Relaxed structures from a DFT study of As on Ga's site at the Ga core of the 90° Shockley partial in GaP (F-43m)

They can include metastable forms and reference structures, such as a clean host or a free molecule. Learned potentials proposed many of the starting structures, and made any amorphous part.

The defect in the dipole's cell (AsGa287P288, charge +1, net moment 1 μB), relaxed in r2SCAN:
576
Lattice="18.8726 -18.9398 0.0166 21.1277 18.9398 -0.0294 0 0 15.4207" pbc="T T T"
Ga 21.84 -15.371 0.014
Ga 17.303 -12.219 0.009
Ga 23.948 -12.198 0.006
P 10.558 -9.853 0.015
P 17.277 -9.854 0.008
Ga 19.508 -9.07 0.008
P 19.546 -6.707 0.009
P 26.159 -6.721 0.005
Ga 28.375 -5.966 0.024
Ga 8.265 -5.875 0.006
Ga 15.103 -5.899 0.002
Ga 21.776 -5.92 0.006
P 21.899 -3.554 0.005
P 28.437 -3.598 0.017
P 15.23 -3.538 0
Ga 3.661 -2.751 0.002
Ga 17.502 -2.755 0.005
Ga 24.129 -2.758 -0.004
P 3.341 -0.39 0.016
P 17.837 -0.406 0.007
P 34.077 2.717 -0.001
P 7.351 2.789 0.013
P 20.342 2.759 0.001
P 13.832 2.889 0.015
Ga 16.024 3.611 0.014
Ga 22.582 3.562 -0.004
P 22.687 5.923 -0.001
P 29.432 5.866 0.03
P 16.082 5.953 0.014
Ga 11.686 6.722 -0.006
Ga 18.288 6.724 0.003
Ga 24.926 6.706 0.001
Ga 31.676 6.692 -0.004
P 11.673 9.056 -0.002
P 18.302 9.077 0.005
P 24.958 9.074 -0.004
Ga 13.883 9.816 0.032
Ga 20.511 9.871 -0.006
Ga 27.193 9.867 0.005
P 20.468 12.233 -0.013
P 27.166 12.24 -0.013
Ga 16.049 12.946 -0.006
Ga 22.683 13.024 -0.018
Ga 7.609 0.423 0.076
Ga 29.415 3.476 0.086
P 13.852 12.161 0.071
Ga 30.656 -2.895 0.224
Ga 13.4 0.591 0.251
P 31.257 -0.601 0.745
Ga 11.188 0.595 1.345
P 33.323 -0.599 1.637
P 11.781 -3.432 1.799
P 16.322 -16.168 1.927
Ga 18.539 -15.368 1.932
P 18.428 -13.011 1.932
P 25.044 -12.978 1.923
Ga 13.912 -12.249 1.936
Ga 20.645 -12.222 1.935
P 13.909 -9.862 1.931
P 20.614 -9.864 1.933
P 27.22 -9.855 1.925
Ga 16.155 -9.067 1.938
Ga 22.829 -9.076 1.934
Ga 29.442 -9.138 1.937
Ga 9.439 -9.025 1.946
P 29.431 -6.805 1.94
P 16.197 -6.694 1.942
P 22.859 -6.718 1.933
P 9.45 -6.627 1.93
Ga 18.445 -5.914 1.939
Ga 25.074 -5.941 1.931
Ga 11.713 -5.82 1.876
P 25.167 -3.579 1.925
P 4.823 -3.529 1.938
P 18.574 -3.549 1.944
Ga 33.747 -2.921 1.93
Ga 20.823 -2.753 1.93
Ga 27.38 -2.825 1.939
Ga 14.135 -2.697 1.91
P 27.705 -0.464 1.868
P 21.148 -0.399 1.912
Ga 23.411 0.404 1.86
Ga 37.756 0.414 1.875
P 4.072 2.767 1.917
P 10.566 2.837 1.852
P 17.055 2.76 1.939
P 23.701 2.757 1.913
Ga 32.835 3.438 1.927
Ga 25.98 3.523 1.919
Ga 6.238 3.62 1.913
Ga 19.268 3.557 1.934
Ga 12.731 3.679 1.917
P 32.792 5.842 1.915
P 19.367 5.918 1.931
P 26.056 5.897 1.923
P 12.772 6.003 1.937
Ga 14.989 6.721 1.941
Ga 21.585 6.717 1.928
Ga 8.369 6.751 1.892
P 21.616 9.08 1.924
P 28.335 9.069 1.933
Ga 17.193 9.846 1.934
Ga 23.841 9.874 1.922
P 17.15 12.2 1.93
P 23.811 12.241 1.913
Ga 19.347 13.004 1.916
Ga 26.039 13.044 1.918
P 19.233 15.364 1.899
Ga 21.426 16.171 1.893
P 21.116 18.533 1.875
Ga 31.627 -6.056 2.042
Ga 7.055 -2.689 1.97
P 14.646 -0.382 1.991
Ga 4.444 0.413 1.96
Ga 16.845 0.397 1.961
Ga 28.311 6.676 1.962
P 14.989 9.062 1.954
P 6.726 -0.334 2.088
P 30.489 2.655 2.064
P 31.584 -3.717 2.172
Ga 29.857 0.365 2.376
P 11.331 -0.354 3.55
P 36.589 -0.414 3.74
Ga 26.6 0.383 3.748
Ga 34.294 0.389 3.706
P 12.815 -6.632 3.836
Ga 10.756 -2.647 3.773
P 3.287 -0.407 3.832
P 24.393 -0.412 3.824
Ga 1.06 0.405 3.821
P 34.048 2.739 3.832
P 13.753 2.764 3.827
P 7.288 2.887 3.846
Ga 22.595 3.557 3.846
Ga 36.296 3.555 3.819
Ga 9.482 3.665 3.789
P 22.699 5.923 3.85
P 9.471 6 3.807
Ga 24.938 6.713 3.849
P 24.977 9.089 3.845
P 20.455 12.215 3.844
P 27.218 12.29 3.839
Ga 22.667 13.009 3.838
P 22.547 15.369 3.823
Ga 18.119 16.17 3.817
P 19.645 -16.174 3.857
Ga 21.849 -15.376 3.864
P 15.067 -13.02 3.858
P 21.744 -13.021 3.861
Ga 17.302 -12.227 3.859
Ga 23.947 -12.228 3.865
P 10.559 -9.863 3.867
P 17.278 -9.863 3.86
P 23.91 -9.879 3.863
Ga 19.509 -9.076 3.861
Ga 26.116 -9.111 3.857
Ga 12.793 -9.025 3.853
P 26.117 -6.773 3.86
P 19.549 -6.714 3.862
Ga 28.337 -6.091 3.867
Ga 15.083 -5.873 3.869
Ga 21.776 -5.926 3.862
Ga 8.336 -5.776 3.864
P 28.329 -3.77 3.853
P 21.895 -3.563 3.857
P 34.836 -3.621 3.873
P 15.183 -3.503 3.881
P 8.358 -3.361 3.861
Ga 3.627 -2.767 3.853
Ga 24.119 -2.771 3.85
Ga 17.476 -2.74 3.871
P 17.833 -0.392 3.923
Ga 13.542 0.387 3.904
Ga 20.089 0.401 3.871
P 27.076 2.714 3.871
P 20.355 2.758 3.857
Ga 15.961 3.546 3.859
P 16.051 5.906 3.866
P 29.426 5.86 3.915
Ga 11.677 6.748 3.86
Ga 18.263 6.694 3.858
Ga 31.678 6.679 3.851
P 11.667 9.081 3.863
P 18.287 9.052 3.857
Ga 13.888 9.804 3.889
Ga 20.496 9.854 3.852
Ga 27.217 9.9 3.853
P 13.868 12.139 3.927
Ga 16.048 12.961 3.864
Ga 29.4 3.47 3.983
Ga 30.443 -2.923 4.103
Ga 7.738 0.582 4.079
P 29.876 -0.615 4.645
Ga 9.948 0.577 5.174
P 27.802 -0.608 5.514
P 33.419 -0.465 5.683
Ga 37.709 0.401 5.681
P 10.527 2.82 5.691
Ga 8.373 6.735 5.747
Ga 21.416 16.172 5.746
P 21.089 18.535 5.701
P 16.295 -16.176 5.778
Ga 18.521 -15.378 5.782
P 18.418 -13.018 5.789
P 25.043 -12.987 5.802
Ga 13.946 -12.211 5.787
Ga 20.639 -12.231 5.79
P 20.606 -9.872 5.792
P 27.221 -9.863 5.783
P 13.925 -9.837 5.779
Ga 16.168 -9.058 5.786
Ga 22.824 -9.093 5.795
Ga 29.436 -9.12 5.808
Ga 9.439 -9.032 5.795
P 29.43 -6.784 5.814
P 16.208 -6.693 5.784
P 22.848 -6.734 5.793
P 9.449 -6.636 5.79
Ga 25.062 -5.968 5.79
Ga 18.453 -5.914 5.788
Ga 11.706 -5.818 5.781
P 4.794 -3.561 5.771
P 18.583 -3.554 5.787
P 25.134 -3.614 5.787
P 11.759 -3.427 5.782
Ga 27.342 -2.917 5.764
Ga 20.83 -2.757 5.786
Ga 33.729 -2.832 5.786
Ga 7.011 -2.707 5.761
Ga 14.084 -2.678 5.829
P 6.464 -0.393 5.796
P 21.156 -0.404 5.794
Ga 4.277 0.397 5.79
Ga 16.688 0.403 5.845
Ga 23.386 0.414 5.771
P 4.062 2.765 5.776
P 17.029 2.755 5.791
P 23.685 2.766 5.782
Ga 19.256 3.544 5.781
Ga 25.948 3.55 5.774
Ga 32.918 3.545 5.8
Ga 6.239 3.61 5.789
Ga 12.73 3.576 5.758
P 12.756 5.93 5.771
P 19.36 5.909 5.784
P 26.045 5.916 5.784
P 32.841 5.913 5.777
Ga 14.967 6.693 5.795
Ga 21.582 6.704 5.777
Ga 28.297 6.699 5.817
P 14.98 9.04 5.813
P 21.611 9.068 5.776
P 28.33 9.081 5.788
Ga 17.186 9.826 5.785
Ga 23.836 9.857 5.773
P 17.151 12.178 5.781
P 23.799 12.222 5.764
Ga 19.341 13.003 5.769
Ga 26.025 13.02 5.76
P 19.223 15.367 5.75
Ga 31.635 -6.046 5.867
P 31.603 -3.705 5.949
P 30.685 2.703 5.924
P 14.391 -0.327 5.959
Ga 31.282 0.408 6.228
P 9.777 -0.375 7.383
Ga 10.398 -2.667 7.616
P 24.548 -0.41 7.636
P 36.733 -0.422 7.648
Ga 26.852 0.387 7.585
Ga 34.529 0.373 7.566
Ga 9.493 3.63 7.625
P 19.632 -16.178 7.711
Ga 21.836 -15.377 7.71
P 15.07 -13.011 7.718
P 21.747 -13.019 7.719
Ga 17.303 -12.219 7.719
Ga 23.954 -12.224 7.731
P 10.558 -9.855 7.727
P 17.276 -9.854 7.719
P 23.928 -9.867 7.726
Ga 19.507 -9.07 7.719
Ga 26.137 -9.081 7.711
Ga 12.8 -9.045 7.71
P 12.839 -6.665 7.692
P 19.546 -6.707 7.72
P 26.159 -6.727 7.718
Ga 28.374 -5.968 7.735
Ga 8.261 -5.882 7.714
Ga 15.101 -5.899 7.715
Ga 21.775 -5.92 7.719
P 21.899 -3.555 7.716
P 28.437 -3.6 7.729
P 34.828 -3.649 7.7
P 8.171 -3.521 7.7
P 15.227 -3.538 7.714
Ga 3.637 -2.766 7.704
Ga 17.499 -2.756 7.718
Ga 24.129 -2.758 7.708
P 3.236 -0.417 7.715
P 17.83 -0.407 7.726
Ga 1.006 0.396 7.689
Ga 7.561 0.371 7.698
Ga 20.065 0.402 7.704
P 27.113 2.734 7.677
P 34.076 2.715 7.71
P 7.342 2.753 7.682
P 20.34 2.757 7.712
P 13.815 2.881 7.713
Ga 16.01 3.604 7.718
Ga 22.58 3.56 7.707
Ga 36.301 3.566 7.692
P 16.075 5.946 7.722
P 22.685 5.92 7.71
P 29.432 5.866 7.741
P 9.464 5.967 7.666
Ga 11.677 6.711 7.694
Ga 18.281 6.718 7.712
Ga 24.924 6.702 7.712
Ga 31.677 6.691 7.707
P 11.669 9.047 7.705
P 18.295 9.07 7.715
P 24.955 9.068 7.706
Ga 13.878 9.81 7.74
Ga 20.504 9.863 7.704
Ga 27.19 9.862 7.715
P 20.458 12.223 7.697
P 27.161 12.231 7.696
Ga 16.046 12.942 7.704
Ga 22.671 13.013 7.69
P 22.551 15.373 7.676
Ga 18.118 16.149 7.683
Ga 29.416 3.476 7.797
P 13.85 12.156 7.781
Ga 30.657 -2.896 7.934
Ga 13.387 0.584 7.957
P 31.259 -0.602 8.456
Ga 11.149 0.595 9.006
P 33.325 -0.601 9.348
P 11.766 -3.411 9.506
P 10.564 2.84 9.536
P 16.317 -16.17 9.639
Ga 18.534 -15.369 9.64
P 18.425 -13.012 9.643
Ga 13.912 -12.249 9.647
Ga 20.641 -12.222 9.641
P 13.909 -9.862 9.642
P 20.613 -9.864 9.643
P 27.217 -9.876 9.634
Ga 16.155 -9.067 9.648
Ga 22.829 -9.079 9.646
Ga 29.438 -9.149 9.644
P 29.429 -6.813 9.65
P 22.859 -6.72 9.645
P 9.45 -6.626 9.639
Ga 18.444 -5.915 9.649
Ga 25.074 -5.943 9.642
Ga 11.708 -5.805 9.588
P 25.168 -3.58 9.636
P 4.801 -3.544 9.642
Ga 33.747 -2.924 9.641
Ga 20.822 -2.752 9.64
Ga 27.38 -2.826 9.649
Ga 7.024 -2.699 9.642
Ga 14.125 -2.698 9.621
P 27.706 -0.465 9.578
P 21.147 -0.398 9.623
Ga 4.343 0.395 9.618
Ga 23.411 0.404 9.571
Ga 37.742 0.411 9.594
P 4.055 2.752 9.622
P 17.046 2.759 9.646
P 23.701 2.758 9.624
Ga 32.835 3.437 9.639
Ga 6.248 3.524 9.599
Ga 25.98 3.523 9.63
Ga 19.262 3.554 9.643
Ga 12.731 3.678 9.617
P 32.792 5.841 9.626
P 19.363 5.915 9.641
P 26.056 5.897 9.634
P 12.769 6.001 9.642
Ga 8.368 6.725 9.59
Ga 14.987 6.718 9.65
Ga 21.582 6.713 9.638
P 21.612 9.076 9.634
P 28.335 9.068 9.644
Ga 17.19 9.843 9.644
Ga 23.837 9.867 9.631
P 17.147 12.197 9.641
P 23.802 12.232 9.622
Ga 19.343 13 9.627
Ga 26.029 13.033 9.623
P 19.227 15.36 9.612
Ga 21.418 16.167 9.603
P 21.094 18.529 9.599
P 25.057 -13.048 9.651
Ga 9.439 -9.025 9.657
P 16.196 -6.695 9.653
P 18.573 -3.55 9.655
P 6.58 -0.371 9.657
P 14.621 -0.381 9.709
Ga 16.827 0.397 9.677
Ga 28.311 6.676 9.672
P 14.986 9.059 9.664
Ga 31.625 -6.061 9.751
P 30.489 2.655 9.775
P 31.584 -3.721 9.883
Ga 29.858 0.365 10.086
P 11.263 -0.322 11.271
Ga 34.292 0.388 11.422
P 12.814 -6.628 11.544
P 8.35 -3.347 11.544
Ga 10.743 -2.633 11.485
P 3.28 -0.411 11.545
P 24.395 -0.412 11.533
P 36.588 -0.415 11.463
Ga 1.052 0.404 11.537
Ga 26.601 0.383 11.457
P 34.047 2.738 11.544
P 13.748 2.772 11.537
Ga 36.295 3.555 11.53
Ga 9.532 3.655 11.486
P 9.467 5.987 11.518
P 27.217 12.293 11.547
Ga 22.668 13.009 11.547
P 22.546 15.369 11.534
Ga 18.118 16.169 11.531
P 19.643 -16.175 11.567
Ga 21.842 -15.367 11.563
P 15.066 -13.022 11.569
P 21.742 -13.017 11.569
Ga 17.3 -12.227 11.569
Ga 23.951 -12.244 11.567
P 10.559 -9.862 11.579
P 17.278 -9.863 11.571
P 23.913 -9.891 11.57
Ga 19.508 -9.077 11.571
Ga 26.117 -9.118 11.563
Ga 12.793 -9.023 11.562
P 26.117 -6.779 11.569
P 19.549 -6.715 11.571
Ga 28.336 -6.094 11.576
Ga 15.083 -5.873 11.579
Ga 21.774 -5.922 11.569
Ga 8.332 -5.774 11.568
P 28.328 -3.773 11.563
P 21.895 -3.561 11.565
P 34.836 -3.622 11.585
P 15.181 -3.502 11.589
Ga 3.626 -2.769 11.561
Ga 24.119 -2.77 11.559
Ga 17.475 -2.74 11.58
P 17.829 -0.392 11.632
Ga 13.51 0.398 11.614
Ga 20.087 0.402 11.581
P 27.076 2.714 11.582
P 7.332 2.83 11.609
P 20.353 2.759 11.566
Ga 15.963 3.547 11.568
Ga 22.594 3.557 11.556
P 16.05 5.907 11.576
P 22.699 5.924 11.56
P 29.427 5.86 11.626
Ga 11.68 6.741 11.568
Ga 18.264 6.694 11.568
Ga 24.938 6.714 11.559
Ga 31.678 6.68 11.562
P 11.664 9.074 11.573
P 18.287 9.052 11.567
P 24.977 9.09 11.555
Ga 13.886 9.8 11.599
Ga 20.497 9.854 11.562
Ga 27.217 9.901 11.564
P 13.866 12.137 11.638
P 20.455 12.216 11.555
Ga 16.046 12.959 11.575
Ga 29.4 3.47 11.693
Ga 30.443 -2.925 11.813
As 7.863 0.562 11.843
P 29.876 -0.616 12.354
Ga 10.141 0.644 13.077
P 27.802 -0.609 13.224
P 33.416 -0.466 13.397
Ga 37.72 0.403 13.402
P 10.561 2.898 13.435
P 21.11 18.54 13.431
P 16.299 -16.175 13.489
Ga 18.523 -15.377 13.494
P 18.417 -13.018 13.499
P 25.051 -12.995 13.506
Ga 13.945 -12.211 13.497
Ga 20.636 -12.23 13.501
P 20.606 -9.871 13.5
P 27.223 -9.865 13.492
P 13.925 -9.838 13.487
Ga 16.168 -9.059 13.496
Ga 22.822 -9.086 13.495
Ga 29.438 -9.121 13.519
Ga 9.439 -9.027 13.504
P 29.43 -6.784 13.524
P 16.209 -6.694 13.493
P 22.847 -6.73 13.498
P 9.447 -6.628 13.497
Ga 25.062 -5.967 13.497
Ga 18.454 -5.915 13.498
Ga 11.707 -5.818 13.489
P 18.584 -3.555 13.495
P 25.134 -3.614 13.495
P 4.815 -3.531 13.481
P 11.76 -3.423 13.486
Ga 27.342 -2.917 13.473
Ga 20.831 -2.756 13.495
Ga 33.728 -2.832 13.497
Ga 7.049 -2.709 13.455
Ga 14.088 -2.675 13.538
P 21.158 -0.404 13.501
P 6.541 -0.332 13.532
Ga 4.299 0.436 13.463
Ga 23.388 0.415 13.479
P 4.061 2.788 13.481
P 17.03 2.758 13.502
P 23.685 2.767 13.491
Ga 19.259 3.547 13.491
Ga 32.918 3.545 13.511
Ga 6.242 3.602 13.546
Ga 12.782 3.61 13.483
Ga 25.948 3.551 13.484
P 19.363 5.912 13.494
P 26.046 5.917 13.494
P 32.841 5.912 13.488
P 12.767 5.953 13.487
Ga 8.379 6.734 13.463
Ga 14.98 6.706 13.507
Ga 21.585 6.709 13.487
Ga 28.297 6.7 13.527
P 14.985 9.05 13.524
P 21.617 9.075 13.487
P 28.33 9.084 13.498
Ga 17.192 9.833 13.495
Ga 23.843 9.867 13.483
P 17.155 12.184 13.492
P 23.811 12.236 13.473
Ga 19.346 13.008 13.48
Ga 26.039 13.037 13.471
P 19.23 15.371 13.463
Ga 21.424 16.176 13.46
Ga 31.635 -6.047 13.577
Ga 16.685 0.406 13.552
P 30.684 2.703 13.634
P 31.602 -3.705 13.66
P 14.382 -0.321 13.662
Ga 31.28 0.408 13.938
P 9.8 -0.387 15.162
Ga 10.421 -2.696 15.339
P 24.547 -0.41 15.345
Ga 26.851 0.387 15.294
Ga 34.529 0.375 15.277
P 19.641 -16.175 15.421
P 15.071 -13.01 15.428
P 21.749 -13.013 15.427
P 23.925 -9.849 15.423
Ga 26.139 -9.075 15.419
Ga 12.802 -9.048 15.418
P 12.842 -6.669 15.397
P 34.83 -3.646 15.411
P 8.18 -3.505 15.419
P 36.733 -0.421 15.36
Ga 1.068 0.402 15.405
Ga 20.069 0.403 15.41
P 27.112 2.734 15.386
Ga 36.303 3.567 15.403
Ga 9.506 3.66 15.382
P 9.47 5.989 15.39
P 22.572 15.387 15.387
Ga 18.12 16.151 15.394
